Computed values

## H4Hg2N2BrCl (Pmm2), -2.4% biaxial strain in the (001) plane
hybrid DFT (HSE06) results
first-shell H bond distance (max.): 1.021 Å
out-of-plane strain normal to (001): 2.842 %